Simulation summary

| formula | space group | system | functional | result |
|---|---|---|---|---|
| AlRuO4 | P21/c | at 300 K | r²SCAN | percentage ratio of third-order to harmonic forces under classical thermal sampling 13; Γ_4ph as a percentage of Γ_total for heat-carrying phonons 3; percentage contribution of tunneling to thermal conductivity 1 |
| Ba2GeTe2Se2 | No. 11 | evaluated at temperature T = 600 K | r²SCAN+rVV10 | upper cut-off frequency enclosing 50% of the integrated spectral thermal conductivity κ(ω) for 100 nm grains 28 1/cm; upper cut-off frequency enclosing 90% of the integrated spectral thermal conductivity κ(ω) for 100 nm grains 86 1/cm |